DFT results

Crystal & Symmetry & Method & Result \\
\hline
CaTi$_2$SnO$_6$ & Amm2, No. 38 & G₀W₀@r2SCAN & computed difference between the direct and fundamental G0W0 band gaps without excitonic effects 0.00 eV \\
ZrNb$_2$C$_2$ & C2/c, No. 15 & PBEsol & magnetic moment per atom 0.00 μB per atom \\
KBaP$_3$O$_9$·3H$_2$O & P-1, No. 2 & r2SCAN0 & E$_f$ -2.05 eV/atom \\
Na3AsS4 & I-43m & r2SCAN & magnetic moment per atom 0.00 μB per atom \\